CuAu (101) in contact with ilmenite-type MgTiO3 (10−14); r2SCAN+rVV10 with HSE06 band edges; φBn: 1.51 eV
orthorhombic RuB2 (110) on top of tetragonal SnO2 (110), lattice match 2; r2SCAN+rVV10 with HSE06 band edges (remark: this method failed a lab check: a barrier's change between two metals on one substrate); φBn: -0.234 eV; φBp: 3.09 eV
zinc-blende AlSb (110) deposited on cubic CsF (110), lattice match 3; r2SCAN+rVV10 with HSE06 band edges; VBO (AlSb − CsF): 6.40 eV; CBO (AlSb − CsF): 0.604 eV
Ni (001) in contact with zircon-type ZrSiO4 (101); r2SCAN+rVV10 with HSE06 band edges; φBn: 2.82 eV
cubic ZnGa2O4 (110)/cubic ZnAl2O4 (110) interface; r2SCAN+rVV10; work of separation: 4.56 J m-2; shortest distance across the interface: 1.91 angstrom; interfacial dipole: -0.121 eV
cubic CaSe (100) deposited on hexagonal BN (0001); r2SCAN+rVV10 with HSE06 band edges; VBO (CaSe − BN): 1.75 eV; CBO (CaSe − BN): -0.926 eV
Fm-3m CaS(100) on Fm-3m Mg2Sn(111); r2SCAN+rVV10 with HSE06 band edges; VBO (CaS − Mg2Sn): -3.16 eV; CBO (CaS − Mg2Sn): 0.190 eV
LaSc0.25Al0.75O3/LaAlO3 interface, (001) orientation, at the in-plane lattice constant of LaAlO3; a dielectric-dependent hybrid+SOC (remark: this method failed a lab check: barrier for electrons); CBO (LaAlO3 − LaSc0.25Al0.75O3): 0.129 eV
zirconium phosphide Zr3P [P4_2/n, tetragonal]; r²SCAN; density ρ: 6.41 g cm⁻³; formation energy ΔEcp relative to the most competing phases: -49 meV/atom; E_coh: 6.06 eV/atom; D(EF): 0.72 per eV per atom
Fm-3m Au(111) on Fm-3m CaF2(111); r2SCAN+rVV10 (remark: this method failed a lab check: work of separation); work of separation: 0.428 J m-2
Fm-3m LiF(100) on F-43m AlSb(100); r2SCAN+rVV10 with HSE06 band edges; VBO (LiF − AlSb): -6.67 eV; CBO (LiF − AlSb): 3.62 eV
cubic BaZrO3 (110) deposited on tetragonal CuInSe2 (110); r2SCAN+rVV10 with HSE06 band edges; VBO (BaZrO3 − CuInSe2): -2.55 eV; CBO (BaZrO3 − CuInSe2): 1.39 eV
Fm-3m BaF2(110) on I41/amd TiO2(101); r2SCAN+rVV10 with HSE06 band edges; VBO (BaF2 − TiO2): -1.80 eV; CBO (BaF2 − TiO2): 3.44 eV
tetragonal Mo3B2 (201) on top of cubic CuI (110); r2SCAN+rVV10 with HSE06 band edges (remark: this method failed a lab check: a barrier's change between two metals on one substrate); φBn: 1.24 eV; φBp: 1.32 eV
rhombohedral BaSiF6 (11-20) deposited on rhombohedral BaTiF6 (11-20); r2SCAN+rVV10 with HSE06 band edges; VBO (BaSiF6 − BaTiF6): 0.200 eV; CBO (BaSiF6 − BaTiF6): 3.88 eV
orthorhombic CaBr2 (010)/tetragonal SrAu2O4 (112) interface; r2SCAN+rVV10; work of separation: 1.15 J m-2; shortest distance across the interface: 2.13 angstrom; interfacial dipole: 0.107 eV
orthorhombic AlO2H (100)/orthorhombic GaO2H (100) interface; r2SCAN+rVV10; work of separation: 1.84 J m-2; shortest distance across the interface: 1.97 angstrom; interfacial dipole: -0.517 eV
P42/mnm RuO2(100) on P42/nmc HfO2(100); r2SCAN+rVV10 with HSE06 band edges (remark: this method failed a lab check: a barrier's change between two metals on one substrate); φBn: 3.95 eV; φBp: 2.36 eV
R-3m PdCoO2(0001) on P63/mmc Ti2InN(0001), fit 3; r2SCAN+rVV10; work of separation: 6.43 J m-2; shortest distance across the interface: 2.34 angstrom; work function difference (PdCoO2 minus Ti2InN): -0.0485 eV
TiSi2 (010) [Cmcm]/cubic SrTiO3 (100) interface; r2SCAN+rVV10 (remark: this method failed a lab check: work of separation); work of separation: 1.86 J m-2
P213 CoSi(111) on P63mc AlN(0001)B, fit 2; r2SCAN+rVV10; shortest distance across the interface: 2.08 angstrom; interfacial dipole: -0.0107 eV
Ti (0001) in contact with bixbyite-type Sc2O3 (110); r2SCAN+rVV10; interface distance d_int: 1.36 angstrom
rhombohedral YOF (0001)/trigonal ZrSe2 (0001) interface; r2SCAN+rVV10; work of separation: 0.345 J m-2; shortest distance across the interface: 3.28 angstrom; interfacial dipole: 0.333 eV
Ga0.125In0.875As/Al0.5Ga0.5As0.5Sb0.5 interface, (001) orientation, at the in-plane lattice constant of In0.375Al0.625As; HSE06+SOC; VBO (Ga0.125In0.875As − Al0.5Ga0.5As0.5Sb0.5): -0.0767 eV; calculated band gap Eg of Ga0.125In0.875As: 0.376 eV
tetragonal HfO2 (101) deposited on trigonal Ge2As2Te5 (0001); r2SCAN+rVV10 with HSE06 band edges; VBO (HfO2 − Ge2As2Te5): -2.94 eV; CBO (HfO2 − Ge2As2Te5): 2.91 eV
bilayer with PtS2 on top of GaS; r2SCAN+rVV10 with HSE06 band edges (remark: this method failed a lab check: barrier for holes); VBO (GaS − PtS2): 0.0496 eV
cubic LiCl (100)/tetragonal PtS (101) interface; r2SCAN+rVV10; work of separation: 0.555 J m-2; shortest distance across the interface: 2.43 angstrom; interfacial dipole: -0.974 eV
hexagonal Re (0001)/tetragonal MoO2 (101) interface; r2SCAN+rVV10; work of separation: 3.63 J m-2; shortest distance across the interface: 2.02 angstrom
zirconium oxide Zr9O10 [C2, monoclinic], compare: mixture; RPBE; V0 (RPBE): 12.92 Å³/atom; ΔEf (RPBE): -2.536 eV/atom
interface between PtV and a-ZrO2; r²SCAN (remark: a learned potential made the glass); vacuum WF of the gate electrode with the dielectric removed: 4.16 eV; work per unit area to separate the interface without relaxation: 2.98 J m-2
NbW9 [R-3m]; r²SCAN; formation energy: 0.0 eV/atom
Fm-3m CaO(100) on F-43m SiC(110); r2SCAN+rVV10 with HSE06 band edges; VBO (CaO − SiC): -1.26 eV; CBO (CaO − SiC): 1.83 eV